{"compound": "Pb₂Sb₃O₉F", "space_group": "#148", "method": "HSE06+D3", "computed least direct gap [eV]": 4.20, "computed band gap with spin-orbit coupling [eV]": 3.67, "density [g/cm³]": 6.76, "energy above competing phases [meV/atom]": 50}
{"compound": "scheelite-type hafnium silicate", "method": "DFT-HSE06", "computed least direct gap [eV]": 6.89}
{"compound": "Be2Sn3Se3S3Cl4", "space_group": "P-1", "method": "DFT-HSE06", "computed least direct gap [eV]": 1.92}
{"compound": "VBe₄AgO₇", "space_group": "#186", "method": "DFT-HSE06", "computed least direct gap [eV]": 2.24, "computed band gap with spin-orbit coupling [eV]": 2.17}